DFT results

| Compound | Space group | System | Theory | Remark | me* [m0] |
|---|---|---|---|---|---|
| alpha-aluminium hydride | - | -2.4% biaxial strain in the (0001) plane | PW91 | - | 0.32 |
| tantalum niobium oxide (TaNbO5) | P2/m | +0.75% biaxial strain in the (001) plane | PBE | - | 1.37 |
| AlFe3O6 | R3 | - | PBEsol | doubtful | 3.70 |
| rubidium silver indium fluoride (Rb2AgInF6) | Fm-3m | - | PBEsol+D3 | - | 0.45 |